Calculated properties

## VMnFeGa (space group F4̄3m), +3.6% uniaxial strain along [111], other dimensions held
DFT (PBEsol) results
element-resolved orbital moment for the most magnetic element: 0.027 μ_B
strain energy E_s: 17.46 meV per atom
σ_uniaxial (tensile > 0): 13.00 GPa

## TaCu₃Al₂ (space group P6₃/mmc)
GAM results
heat of formation: -0.06 eV/atom

## Cu₄Ag₂PdIn₃Sn₂ (space group Pm), +1% uniaxial strain along [001]
r2SCAN meta-GGA results
mean density of states in a window of roughly ±0.4 eV centred on E_F: 0.339 states/eV per atom
strain energy E_s: 0.118 meV per atom
σ_uniaxial (tensile > 0): 0.445 GPa

## SiF₄ (space group C2/c)
HSE06+D3 results
remark: doubtful
hole eff. mass (directional harmonic avg.): 7.064 m_e